Computed values

With PET-OMat-S (machine-learned potential), we obtain for ordered Sn0.125Ge0.125Si0.75 [No. 1] a formation enthalpy of 0.06 eV atom⁻¹.

Calculations on Nb8AlCo3Mo4 [Pm-3m] with MACE-MPA-0 (machine-learned potential) yield a formation enthalpy of -0.08 eV atom⁻¹.

With RPA@r2SCAN, we obtain for RbInAsH [P63mc] a formation enthalpy of -0.41 eV atom⁻¹.

With DFT-r2SCAN, we obtain for Pb3HgSe2Te2 [R-3m] a formation enthalpy of -0.42 eV atom⁻¹.